Relaxed structures from a DFT study of Cr on Si's site at the Si core of the basal 30° Shockley partial in SiC (P63mc)

They can include metastable forms and reference structures, such as a clean host or a free molecule. Learned potentials proposed many of the starting structures, and made any amorphous part.

The defect in the dipole's cell (C448CrSi447, charge +1, net moment 1 μB), relaxed in r2SCAN:
896
Lattice="19.1785 -20.1684 -0.681 18.2296 20.1684 0.7312 0 0 12.3107" pbc="T T T"
C 20.71 -0.312 0.017
Si 11.869 0.264 0.047
Si 17.148 0.311 0.035
Si 20.816 -2.201 0.137
C 15.398 -0.33 0.089
C 17.268 -17.956 0.185
Si 20.835 -17.333 0.191
C 20.887 -15.442 0.245
C 20.897 -5.354 0.243
Si 19.104 -4.73 0.23
C 19.053 -2.834 0.161
C 24.434 -2.8 0.19
Si 15.492 -2.219 0.194
Si 26.21 -2.149 0.206
C 15.551 -15.433 0.282
Si 19.114 -14.808 0.256
C 19.14 -12.913 0.289
C 24.501 -12.928 0.311
Si 15.585 -12.286 0.324
Si 20.926 -12.291 0.289
C 15.592 -10.403 0.324
C 20.932 -10.399 0.301
Si 17.369 -9.771 0.301
Si 22.713 -9.765 0.322
C 17.362 -7.879 0.284
C 22.706 -7.863 0.317
Si 15.582 -7.26 0.299
Si 20.918 -7.246 0.284
C 15.563 -5.375 0.272
Si 13.782 -4.755 0.312
Si 24.471 -4.702 0.279
C 13.743 -2.863 0.276
Si 10.25 -2.318 0.336
C 13.805 -12.902 0.364
C 10.257 -10.39 0.428
C 26.287 -10.406 0.382
Si 12.037 -9.772 0.376
Si 28.07 -9.773 0.447
C 12.033 -7.892 0.356
Si 10.253 -7.284 0.417
Si 26.283 -7.221 0.39
C 10.249 -5.413 0.421
C 26.277 -5.308 0.358
C 28.066 -7.858 0.472
Si 8.479 -4.784 0.495
Si 29.889 -4.699 0.533
C 8.486 -2.906 0.534
C 31.667 -5.346 0.588
C 29.92 -2.783 0.584
Si 4.997 -2.222 0.647
Si 8.667 0.247 0.59
C 3.218 -2.845 0.661
Si 31.744 -2.184 0.674
C 5.072 -0.328 0.745
C 31.886 -0.298 0.817
Si 3.324 0.312 0.773
Si 35.416 0.322 0.827
Cr 30.024 0.293 0.897
C 3.424 2.202 0.869
Si 7.05 2.786 0.935
C 8.848 2.114 0.988
C 30.2 2.281 1.039
Si 33.741 2.848 0.956
C 7.09 4.684 0.993
Si 5.303 5.336 0.961
Si 7.112 7.857 1.038
Si 28.484 2.982 1.147
Si 10.698 5.294 1.12
Si 32.018 5.377 1.069
C 10.69 7.21 1.121
C 28.483 4.835 1.167
Si 26.707 5.429 1.245
C 26.706 7.302 1.234
Si 12.473 7.851 1.204
Si 28.487 7.908 1.174
C 12.464 9.752 1.213
Si 24.925 10.402 1.228
C 24.928 12.281 1.223
Si 12.47 12.922 1.242
C 24.998 2.256 1.325
C 12.498 4.683 1.258
C 23.182 4.755 1.327
Si 16.077 5.349 1.328
Si 21.402 5.375 1.346
C 16.053 7.245 1.283
C 21.384 7.265 1.311
Si 17.827 7.876 1.304
Si 23.152 7.9 1.286
C 17.818 9.765 1.291
C 23.149 9.777 1.266
Si 14.248 10.389 1.259
Si 19.596 10.4 1.292
C 14.251 12.292 1.277
C 19.602 12.293 1.298
Si 17.826 12.915 1.305
Si 23.157 12.91 1.269
C 17.85 14.806 1.334
C 23.173 14.792 1.299
Si 16.079 15.439 1.331
Si 21.409 15.431 1.334
C 14.343 2.189 1.424
C 19.709 2.215 1.434
Si 12.525 2.785 1.354
Si 17.918 2.837 1.43
Si 23.22 2.87 1.379
C 17.867 4.726 1.36
C 16.126 17.336 1.39
Si 17.919 17.964 1.409
C 23.345 -0.298 1.537
Si 19.809 0.321 1.542
Si 25.066 0.36 1.456
C 17.997 19.859 1.487
C 18.064 -0.322 1.58
Si 14.454 0.298 1.602
C 19.93 -17.959 1.715
Si 18.168 -17.328 1.733
C 16.396 -2.846 1.734
C 21.731 -2.823 1.698
Si 18.151 -2.211 1.689
Si 23.499 -2.185 1.694
C 12.665 -0.352 1.695
C 18.215 -15.439 1.79
Si 16.448 -14.803 1.821
Si 21.793 -14.816 1.794
C 21.818 -12.917 1.826
Si 18.252 -12.289 1.833
Si 23.606 -12.296 1.848
C 18.26 -10.401 1.839
Si 20.039 -9.769 1.837
C 14.695 -7.88 1.847
C 20.031 -7.872 1.824
Si 18.247 -7.253 1.816
C 18.226 -5.365 1.781
C 23.581 -5.336 1.82
Si 16.441 -4.739 1.793
Si 21.78 -4.72 1.777
C 27.198 -2.731 1.818
Si 12.829 -2.234 1.808
C 16.471 -12.912 1.853
Si 12.925 -12.272 1.914
C 12.927 -10.397 1.906
C 23.609 -10.398 1.867
Si 14.703 -9.77 1.866
Si 25.393 -9.765 1.912
C 25.386 -7.852 1.918
Si 12.913 -7.265 1.883
Si 23.596 -7.235 1.86
C 12.894 -5.379 1.867
Si 11.114 -4.757 1.943
Si 27.186 -4.667 1.902
Si 9.364 -9.772 1.976
C 9.362 -7.898 1.962
Si 7.589 -7.275 2.022
Si 28.965 -7.23 2.028
C 7.597 -5.4 2.044
C 28.974 -5.319 2.043
C 11.068 -2.832 1.95
Si 5.837 -4.75 2.103
Si 7.665 -2.259 2.115
Si 29.036 -2.183 2.148
Si 32.579 -4.723 2.15
C 5.875 -2.856 2.161
C 32.624 -2.823 2.213
Si 2.346 -2.209 2.211
C 7.826 -0.368 2.193
Si 34.427 -2.198 2.255
C 2.416 -0.314 2.288
Si 0.665 0.319 2.309
Si 6.024 0.286 2.274
C 34.513 -0.303 2.355
Si 32.753 0.34 2.386
Si 27.646 0.552 2.389
C 6.125 2.174 2.442
Si 4.344 2.819 2.426
C 32.847 2.225 2.493
C 4.394 4.712 2.484
C 29.215 -0.34 2.561
Si 9.781 2.725 2.618
Si 31.101 2.872 2.566
C 9.792 4.644 2.623
C 31.127 4.759 2.619
Si 8.001 5.307 2.557
C 8.008 7.22 2.582
Si 9.793 7.846 2.65
C 27.616 2.369 2.709
Si 29.372 5.424 2.695
C 29.376 7.298 2.706
C 9.787 9.753 2.676
Si 11.569 10.389 2.742
Si 25.849 2.927 2.831
C 25.826 4.794 2.803
Si 13.396 5.328 2.799
Si 24.052 5.402 2.849
C 13.376 7.23 2.758
C 24.043 7.283 2.823
Si 15.154 7.865 2.809
Si 20.493 7.886 2.847
Si 25.816 7.908 2.78
C 15.144 9.759 2.804
C 20.485 9.771 2.829
C 25.815 9.779 2.76
Si 16.925 10.394 2.827
Si 22.261 10.404 2.81
C 11.568 12.299 2.767
C 16.93 12.291 2.839
C 22.267 12.291 2.81
Si 15.152 12.915 2.826
Si 20.494 12.915 2.837
C 11.608 2.135 2.896
C 22.361 2.23 2.939
C 15.192 4.713 2.868
C 20.529 4.736 2.897
Si 18.745 5.361 2.892
C 18.721 7.255 2.85
C 15.175 14.809 2.855
C 20.515 14.802 2.867
Si 18.747 15.436 2.883
C 18.791 17.33 2.938
C 26.054 -0.245 2.999
C 17.04 2.205 2.979
Si 15.24 2.823 2.951
Si 20.576 2.849 2.958
C 15.407 -0.334 3.134
C 20.708 -0.312 3.103
Si 17.152 0.31 3.092
Si 22.451 0.337 3.058
C 19.053 -2.834 3.242
Si 20.816 -2.201 3.218
C 17.27 -17.956 3.263
Si 20.836 -17.333 3.266
C 20.887 -15.443 3.323
Si 19.115 -14.809 3.333
C 15.564 -5.376 3.347
C 20.896 -5.354 3.323
Si 19.104 -4.73 3.309
C 13.744 -2.867 3.333
C 24.449 -2.788 3.266
Si 15.493 -2.222 3.26
Si 26.233 -2.126 3.283
Si 11.793 0.254 3.295
C 15.554 -15.431 3.361
C 13.807 -12.899 3.443
C 19.141 -12.913 3.366
C 24.499 -12.925 3.389
Si 15.587 -12.285 3.4
Si 20.926 -12.291 3.366
C 15.593 -10.402 3.399
C 20.932 -10.399 3.379
Si 17.37 -9.771 3.378
Si 22.713 -9.766 3.4
C 12.033 -7.892 3.434
C 17.362 -7.879 3.36
C 22.705 -7.863 3.394
Si 15.583 -7.26 3.376
Si 20.917 -7.246 3.362
C 26.281 -5.304 3.433
Si 13.783 -4.758 3.384
Si 24.477 -4.695 3.356
C 10.256 -10.389 3.506
C 26.288 -10.406 3.459
Si 12.037 -9.772 3.452
Si 28.07 -9.773 3.524
C 28.066 -7.858 3.549
Si 10.252 -7.285 3.486
Si 26.284 -7.219 3.466
C 10.248 -5.416 3.491
Si 8.476 -4.79 3.583
Si 29.897 -4.714 3.619
C 8.474 -2.917 3.644
Si 10.229 -2.316 3.597
C 31.673 -5.355 3.667
C 3.218 -2.844 3.733
C 29.941 -2.818 3.685
Si 4.998 -2.221 3.716
Si 31.752 -2.191 3.762
C 5.081 -0.327 3.788
Si 3.328 0.311 3.829
Si 8.594 0.262 3.839
C 31.868 -0.294 3.924
Si 35.422 0.323 3.906
C 3.427 2.201 3.944
Si 30.134 0.362 4.007
Si 7.036 2.801 4.02
Si 33.745 2.851 4.033
Si 5.3 5.341 4.04
C 8.812 2.137 4.084
C 30.212 2.244 4.113
C 7.082 4.694 4.072
Si 32.023 5.383 4.147
Si 7.111 7.856 4.115
C 10.219 -0.507 4.159
Si 28.49 2.937 4.223
C 28.486 4.802 4.249
Si 10.7 5.295 4.194
C 10.691 7.21 4.197
C 12.504 4.687 4.329
Si 26.711 5.42 4.322
C 26.709 7.295 4.312
Si 12.473 7.85 4.281
Si 28.487 7.91 4.253
C 12.465 9.752 4.29
C 23.149 9.777 4.344
Si 14.249 10.387 4.336
Si 24.926 10.402 4.306
C 24.928 12.282 4.3
Si 12.473 12.917 4.32
Si 23.158 12.91 4.344
C 25.003 2.266 4.401
Si 12.538 2.795 4.425
C 17.866 4.724 4.439
C 23.183 4.755 4.405
Si 16.076 5.348 4.406
Si 21.403 5.376 4.423
C 16.052 7.244 4.36
C 21.384 7.265 4.389
Si 17.827 7.876 4.382
Si 23.153 7.899 4.364
C 17.817 9.765 4.368
Si 19.596 10.4 4.369
C 14.253 12.289 4.355
C 19.602 12.293 4.375
Si 17.826 12.915 4.383
C 17.85 14.805 4.412
C 23.173 14.792 4.371
Si 16.08 15.438 4.409
Si 21.409 15.432 4.409
Si 25.12 0.384 4.51
C 14.359 2.191 4.496
C 19.707 2.215 4.512
Si 17.915 2.835 4.509
Si 23.221 2.871 4.455
C 16.128 17.334 4.467
Si 17.921 17.964 4.487
C 23.382 -0.29 4.608
Si 19.8 0.32 4.622
C 18 19.859 4.567
C 18.046 -0.32 4.66
Si 14.538 0.297 4.664
C 19.934 -17.961 4.792
Si 18.17 -17.329 4.811
C 16.385 -2.842 4.812
C 21.739 -2.819 4.774
Si 18.144 -2.209 4.767
Si 23.509 -2.18 4.768
C 12.849 -0.367 4.751
C 18.216 -15.439 4.868
Si 16.45 -14.802 4.899
Si 21.79 -14.812 4.872
C 16.471 -12.91 4.931
C 21.817 -12.915 4.904
Si 18.253 -12.289 4.91
Si 23.606 -12.297 4.926
C 18.259 -10.401 4.916
C 23.609 -10.398 4.945
Si 14.708 -9.775 4.944
Si 20.038 -9.769 4.915
C 14.705 -7.893 4.924
C 20.029 -7.872 4.902
Si 18.246 -7.253 4.894
Si 23.597 -7.234 4.936
C 12.928 -5.418 4.944
C 18.223 -5.364 4.859
C 23.583 -5.335 4.894
Si 16.436 -4.737 4.872
Si 21.784 -4.719 4.853
C 27.199 -2.731 4.898
Si 12.874 -2.261 4.881
Si 12.926 -12.271 4.992
C 12.928 -10.396 4.984
Si 25.393 -9.765 4.989
C 9.364 -7.89 5.04
C 25.387 -7.851 4.995
Si 12.93 -7.285 4.961
Si 11.154 -4.837 5.018
Si 27.188 -4.668 4.978
C 11.168 -3.008 5.02
Si 9.365 -9.768 5.054
Si 7.587 -7.276 5.101
Si 28.964 -7.234 5.106
C 7.589 -5.405 5.124
C 28.972 -5.328 5.122
Si 5.828 -4.755 5.181
Si 32.584 -4.728 5.228
C 5.842 -2.87 5.24
Si 7.601 -2.251 5.197
Si 29.028 -2.166 5.205
C 32.635 -2.83 5.292
Si 2.354 -2.209 5.288
Si 34.435 -2.203 5.334
C 7.614 -0.358 5.293
C 2.436 -0.314 5.365
C 34.528 -0.307 5.433
Si 0.675 0.317 5.386
Si 5.928 0.302 5.365
C 29.177 -0.269 5.503
Si 32.783 0.333 5.461
C 6.1 2.188 5.522
Si 4.333 2.83 5.506
C 32.852 2.222 5.569
Si 31.109 2.874 5.639
C 4.388 4.719 5.562
Si 8.003 5.308 5.633
Si 9.8 2.739 5.685
C 9.797 4.651 5.7
C 31.129 4.756 5.692
C 8.008 7.22 5.66
Si 9.793 7.845 5.728
C 27.598 2.359 5.787
Si 29.375 5.423 5.766
C 13.374 7.227 5.837
C 29.377 7.295 5.78
C 9.787 9.752 5.753
C 25.816 9.779 5.837
Si 11.569 10.388 5.819
C 11.569 12.297 5.844
C 10.245 -0.516 5.899
Si 25.833 2.933 5.913
C 15.191 4.712 5.949
C 25.825 4.795 5.884
Si 13.393 5.324 5.88
Si 24.05 5.403 5.927
C 18.722 7.255 5.928
C 24.043 7.284 5.901
Si 15.154 7.864 5.887
Si 20.493 7.886 5.925
Si 25.817 7.907 5.856
C 15.143 9.757 5.882
C 20.486 9.771 5.907
Si 16.925 10.393 5.905
Si 22.261 10.404 5.887
C 16.931 12.29 5.917
C 22.268 12.292 5.888
Si 15.153 12.913 5.903
Si 20.495 12.916 5.915
C 15.178 14.806 5.933
C 20.517 14.803 5.944
Si 27.621 0.55 6.008
C 11.639 2.153 5.955
C 22.363 2.23 6.015
Si 15.236 2.822 6.032
Si 20.577 2.849 6.035
C 20.53 4.736 5.974
Si 18.745 5.361 5.969
Si 18.749 15.436 5.96
C 18.796 17.331 6.016
C 25.995 -0.278 6.099
Si 22.461 0.338 6.127
C 17.038 2.206 6.06
C 15.398 -0.33 6.245
C 20.716 -0.312 6.174
Si 11.869 0.264 6.202
Si 17.147 0.311 6.19
C 17.271 -17.957 6.341
Si 20.836 -17.333 6.346
C 19.055 -2.833 6.316
C 24.44 -2.798 6.345
Si 15.492 -2.219 6.35
Si 20.818 -2.201 6.292
C 15.554 -15.433 6.438
C 20.887 -15.443 6.401
Si 19.115 -14.808 6.412
C 19.141 -12.913 6.444
Si 20.926 -12.291 6.445
C 17.362 -7.879 6.44
Si 20.918 -7.246 6.439
C 15.563 -5.375 6.428
C 20.897 -5.353 6.398
Si 19.105 -4.729 6.386
Si 24.473 -4.702 6.433
C 13.743 -2.863 6.431
Si 26.219 -2.158 6.367
C 13.806 -12.902 6.52
C 24.501 -12.928 6.467
Si 15.587 -12.285 6.479
C 15.592 -10.403 6.48
C 20.932 -10.399 6.456
C 26.287 -10.407 6.537
Si 12.037 -9.772 6.531
Si 17.37 -9.771 6.457
Si 22.713 -9.765 6.477
C 12.033 -7.892 6.512
C 22.706 -7.863 6.471
Si 15.582 -7.26 6.454
Si 26.284 -7.221 6.543
C 26.28 -5.305 6.51
Si 13.782 -4.755 6.467
Si 10.25 -2.318 6.492
C 10.257 -10.391 6.583
Si 28.07 -9.775 6.602
C 28.065 -7.861 6.627
Si 10.253 -7.284 6.573
C 10.249 -5.413 6.576
Si 8.478 -4.784 6.65
C 31.671 -5.353 6.743
Si 29.894 -4.71 6.688
C 8.486 -2.906 6.689
C 29.936 -2.806 6.742
Si 8.666 0.247 6.745
C 3.218 -2.845 6.817
Si 4.997 -2.222 6.803
Si 31.754 -2.198 6.832
C 5.072 -0.328 6.901
Si 3.324 0.312 6.928
C 31.876 -0.299 6.978
Si 35.425 0.321 6.984
Si 30.156 0.359 7.043
C 3.425 2.202 7.025
C 8.848 2.114 7.143
Si 7.05 2.786 7.091
Si 33.746 2.849 7.112
C 7.09 4.684 7.149
Si 5.303 5.336 7.117
C 30.211 2.246 7.178
Si 32.022 5.38 7.225
Si 7.112 7.856 7.193
Si 28.496 2.968 7.303
C 28.488 4.817 7.322
Si 10.698 5.294 7.276
C 10.69 7.21 7.277
Si 28.488 7.908 7.329
C 12.498 4.683 7.413
Si 26.709 5.424 7.401
C 16.053 7.245 7.438
C 26.709 7.296 7.39
Si 12.473 7.85 7.359
Si 23.153 7.899 7.442
C 12.465 9.751 7.368
C 17.818 9.765 7.446
C 23.149 9.777 7.422
Si 14.249 10.387 7.414
Si 19.596 10.4 7.447
Si 24.925 10.401 7.384
C 14.252 12.289 7.433
C 24.928 12.281 7.378
Si 12.472 12.918 7.398
Si 23.157 12.91 7.424
C 24.997 2.257 7.483
Si 12.525 2.785 7.509
Si 23.216 2.87 7.536
C 17.867 4.726 7.516
C 23.183 4.754 7.483
Si 16.077 5.349 7.483
Si 21.402 5.375 7.501
C 21.384 7.265 7.466
Si 17.827 7.876 7.459
C 19.603 12.292 7.453
Si 17.827 12.914 7.46
C 17.851 14.804 7.49
C 23.173 14.792 7.454
Si 16.081 15.436 7.487
Si 21.409 15.431 7.489
C 16.13 17.333 7.547
Si 25.075 0.368 7.617
C 14.342 2.189 7.579
C 19.709 2.215 7.589
Si 17.918 2.837 7.585
Si 17.923 17.963 7.566
C 18.002 19.858 7.644
C 18.064 -0.322 7.734
C 23.357 -0.298 7.695
Si 19.81 0.321 7.697
Si 18.151 -2.21 7.844
Si 23.502 -2.187 7.85
C 12.665 -0.352 7.85
Si 14.453 0.298 7.757
C 19.931 -17.959 7.871
Si 18.17 -17.327 7.889
C 18.216 -15.439 7.945
Si 21.793 -14.816 7.949
C 18.226 -5.364 7.936
Si 16.441 -4.739 7.948
Si 21.781 -4.721 7.931
C 16.396 -2.846 7.889
C 21.733 -2.822 7.853
Si 16.449 -14.803 7.977
C 16.471 -12.912 8.009
C 21.818 -12.917 7.981
Si 18.253 -12.289 7.988
Si 23.606 -12.297 8.003
C 18.26 -10.401 7.994
C 23.609 -10.398 8.022
Si 14.703 -9.77 8.022
Si 20.039 -9.769 7.992
C 14.694 -7.88 8.002
C 20.031 -7.872 7.979
Si 12.913 -7.265 8.039
Si 18.247 -7.253 7.972
Si 23.596 -7.236 8.014
C 12.894 -5.379 8.022
C 23.581 -5.337 7.973
C 27.2 -2.734 7.975
Si 12.829 -2.234 7.963
Si 12.925 -12.273 8.069
C 12.927 -10.397 8.062
Si 9.364 -9.772 8.131
Si 25.393 -9.766 8.066
C 9.362 -7.898 8.117
C 25.386 -7.853 8.071
Si 11.114 -4.757 8.099
Si 27.188 -4.673 8.057
C 11.068 -2.832 8.105
Si 7.588 -7.275 8.177
Si 28.965 -7.234 8.182
C 7.597 -5.4 8.199
C 28.973 -5.326 8.196
Si 5.837 -4.75 8.258
Si 32.581 -4.727 8.306
C 5.875 -2.856 8.316
Si 7.665 -2.259 8.271
Si 29.039 -2.181 8.272
C 7.826 -0.368 8.349
C 32.629 -2.827 8.37
Si 2.347 -2.209 8.367
Si 34.432 -2.203 8.412
C 2.418 -0.314 8.444
Si 6.025 0.286 8.43
C 29.234 -0.291 8.54
C 34.52 -0.307 8.509
Si 0.668 0.319 8.465
Si 32.769 0.331 8.541
C 6.125 2.174 8.597
C 32.848 2.22 8.645
Si 4.344 2.819 8.581
C 4.394 4.712 8.64
Si 27.619 0.544 8.659
Si 31.104 2.869 8.72
Si 8.001 5.307 8.712
C 8.008 7.219 8.737
Si 9.781 2.725 8.773
C 9.792 4.644 8.779
C 31.127 4.752 8.769
Si 9.793 7.845 8.805
C 9.787 9.752 8.831
C 27.611 2.356 8.861
Si 29.373 5.421 8.851
C 13.376 7.23 8.914
C 29.376 7.294 8.859
Si 25.817 7.907 8.935
C 25.815 9.778 8.915
Si 11.569 10.388 8.897
C 11.569 12.297 8.922
Si 25.839 2.928 8.993
C 15.192 4.713 9.023
C 25.827 4.792 8.96
Si 13.396 5.328 8.954
Si 18.744 5.361 9.047
Si 24.051 5.401 9.006
C 18.721 7.255 9.006
C 24.043 7.283 8.979
Si 15.154 7.865 8.965
Si 20.492 7.886 9.002
C 15.144 9.758 8.96
C 20.485 9.771 8.985
Si 16.925 10.394 8.982
Si 22.261 10.404 8.965
C 16.931 12.291 8.994
C 22.267 12.291 8.965
Si 15.152 12.913 8.981
Si 20.494 12.915 8.992
C 15.176 14.807 9.011
C 20.515 14.801 9.022
Si 18.748 15.435 9.039
C 11.608 2.135 9.051
C 17.04 2.205 9.134
C 22.359 2.229 9.094
Si 15.24 2.823 9.107
Si 20.575 2.849 9.114
C 20.528 4.736 9.052
C 18.793 17.329 9.095
C 26.053 -0.259 9.182
Si 17.151 0.31 9.247
Si 22.45 0.337 9.215
C 15.406 -0.335 9.289
C 20.707 -0.312 9.255
C 17.27 -17.956 9.418
Si 20.837 -17.333 9.422
C 19.053 -2.834 9.397
C 24.444 -2.793 9.421
Si 15.493 -2.223 9.415
Si 20.816 -2.201 9.372
Si 26.228 -2.148 9.447
C 15.553 -15.433 9.515
C 20.888 -15.443 9.478
Si 19.115 -14.809 9.489
C 19.141 -12.913 9.522
C 24.499 -12.925 9.544
Si 20.926 -12.291 9.522
C 20.932 -10.399 9.534
Si 17.37 -9.771 9.534
C 17.362 -7.879 9.516
C 22.705 -7.864 9.549
Si 15.583 -7.261 9.531
Si 20.917 -7.246 9.517
C 15.564 -5.376 9.502
C 20.897 -5.354 9.477
Si 13.783 -4.758 9.539
Si 19.104 -4.73 9.464
Si 24.475 -4.7 9.511
C 13.744 -2.867 9.488
Si 11.793 0.254 9.451
C 13.806 -12.903 9.597
Si 15.586 -12.286 9.555
C 15.592 -10.403 9.554
C 26.287 -10.406 9.614
Si 12.037 -9.772 9.607
Si 22.713 -9.766 9.555
C 12.033 -7.892 9.589
Si 10.252 -7.285 9.641
Si 26.283 -7.223 9.62
C 10.248 -5.416 9.647
C 26.278 -5.311 9.586
C 10.256 -10.389 9.661
Si 28.07 -9.774 9.68
C 28.066 -7.859 9.704
Si 8.476 -4.79 9.739
C 31.669 -5.353 9.821
Si 29.891 -4.712 9.765
C 8.474 -2.917 9.8
C 29.928 -2.812 9.818
Si 10.229 -2.316 9.752
C 3.219 -2.844 9.889
Si 4.999 -2.222 9.872
Si 31.743 -2.194 9.912
C 5.081 -0.327 9.944
Si 3.328 0.311 9.985
Si 8.594 0.262 9.995
C 31.849 -0.296 10.058
Si 35.423 0.323 10.061
Si 30.108 0.361 10.128
C 3.427 2.201 10.1
C 8.812 2.137 10.239
Si 7.036 2.801 10.176
Si 33.744 2.849 10.189
C 7.082 4.694 10.228
Si 5.3 5.341 10.195
C 10.219 -0.507 10.314
C 30.204 2.241 10.257
Si 10.7 5.295 10.35
Si 32.021 5.377 10.303
Si 7.111 7.856 10.271
Si 28.482 2.937 10.393
C 28.484 4.802 10.4
C 10.691 7.21 10.353
Si 12.473 7.85 10.436
Si 28.487 7.909 10.407
C 12.465 9.752 10.446
C 12.504 4.687 10.484
Si 26.71 5.421 10.48
C 16.052 7.245 10.516
C 21.384 7.266 10.544
C 26.709 7.296 10.467
Si 17.827 7.876 10.537
Si 23.152 7.9 10.519
C 17.817 9.765 10.524
C 23.149 9.777 10.499
Si 14.248 10.388 10.492
Si 19.596 10.4 10.525
Si 24.925 10.402 10.46
C 14.252 12.29 10.51
C 19.602 12.292 10.531
C 24.928 12.282 10.455
Si 12.472 12.918 10.475
Si 17.826 12.915 10.538
Si 23.158 12.91 10.5
C 23.173 14.792 10.527
C 24.998 2.262 10.557
Si 12.538 2.795 10.581
Si 23.219 2.87 10.611
C 17.865 4.724 10.594
C 23.182 4.754 10.56
Si 16.076 5.348 10.562
Si 21.402 5.376 10.579
C 17.85 14.805 10.568
Si 16.08 15.437 10.565
Si 21.409 15.432 10.564
C 16.129 17.333 10.624
Si 17.921 17.963 10.644
Si 25.108 0.375 10.69
C 14.359 2.191 10.651
C 19.706 2.215 10.667
Si 17.915 2.835 10.664
C 18.001 19.859 10.722
C 18.045 -0.321 10.814
C 23.371 -0.292 10.76
Si 14.538 0.297 10.819
Si 19.798 0.32 10.776
C 19.933 -17.96 10.948
C 21.735 -2.821 10.929
Si 18.144 -2.21 10.922
Si 23.504 -2.181 10.924
C 12.849 -0.367 10.907
Si 18.169 -17.329 10.967
C 18.215 -15.439 11.023
Si 21.79 -14.812 11.028
Si 18.246 -7.253 11.049
C 18.223 -5.364 11.014
C 23.582 -5.337 11.05
Si 16.436 -4.738 11.027
Si 21.782 -4.72 11.009
C 16.385 -2.843 10.967
Si 12.874 -2.261 11.037
Si 16.448 -14.803 11.055
C 16.47 -12.911 11.086
C 21.817 -12.915 11.059
Si 12.925 -12.272 11.146
Si 18.252 -12.289 11.066
Si 23.606 -12.297 11.082
C 12.928 -10.396 11.139
C 18.259 -10.401 11.072
C 23.609 -10.398 11.101
Si 14.708 -9.776 11.099
Si 20.038 -9.769 11.07
Si 25.393 -9.766 11.144
C 14.706 -7.893 11.08
C 20.029 -7.872 11.057
Si 12.93 -7.285 11.116
Si 23.597 -7.235 11.092
C 12.928 -5.418 11.1
Si 27.179 -4.678 11.134
C 27.177 -2.756 11.05
Si 9.365 -9.768 11.209
C 9.364 -7.89 11.196
C 25.387 -7.852 11.15
Si 11.154 -4.837 11.173
C 11.168 -3.008 11.175
Si 7.587 -7.276 11.256
Si 28.964 -7.232 11.261
C 7.589 -5.405 11.28
C 28.969 -5.322 11.275
Si 5.828 -4.755 11.337
Si 28.994 -2.175 11.329
Si 32.579 -4.724 11.382
C 5.842 -2.87 11.395
C 32.626 -2.826 11.444
Si 7.601 -2.251 11.352
Si 2.353 -2.209 11.444
C 7.614 -0.358 11.449
Si 34.428 -2.199 11.487
C 2.436 -0.314 11.52
C 29.082 -0.306 11.515
Si 0.674 0.317 11.542
Si 5.928 0.302 11.521
C 34.519 -0.304 11.58
Si 32.764 0.338 11.612
C 6.101 2.188 11.677
C 32.848 2.223 11.72
Si 4.333 2.831 11.662
C 4.388 4.72 11.718
Si 9.8 2.739 11.841
Si 31.099 2.857 11.801
C 31.125 4.751 11.845
Si 8.003 5.308 11.789
C 8.008 7.22 11.815
C 27.592 2.377 11.938
C 9.797 4.651 11.856
Si 29.373 5.423 11.922
C 29.376 7.297 11.934
Si 9.793 7.845 11.883
C 9.787 9.752 11.909
C 25.821 4.8 12.038
Si 13.393 5.324 12.035
C 13.374 7.228 11.993
Si 15.153 7.864 12.043
Si 25.816 7.909 12.012
C 15.143 9.758 12.037
C 25.816 9.781 11.992
Si 11.569 10.389 11.975
Si 22.261 10.405 12.043
C 11.568 12.299 12
C 22.268 12.292 12.043
C 10.245 -0.516 12.054
C 11.639 2.153 12.111
Si 25.836 2.935 12.065
C 15.191 4.712 12.104
C 20.529 4.736 12.129
Si 18.745 5.361 12.124
Si 24.048 5.405 12.082
C 18.722 7.255 12.083
C 24.041 7.286 12.056
Si 20.493 7.886 12.08
C 20.486 9.771 12.062
Si 16.924 10.394 12.06
C 16.93 12.291 12.072
Si 15.151 12.914 12.059
Si 20.495 12.916 12.07
C 15.175 14.808 12.088
C 20.516 14.803 12.1
Si 18.749 15.437 12.116
C 25.972 -0.279 12.244
C 17.038 2.206 12.216
C 22.361 2.229 12.171
Si 15.236 2.822 12.188
Si 20.577 2.849 12.191
C 18.795 17.331 12.172
Si 22.454 0.336 12.282
Si 27.623 0.558 12.258
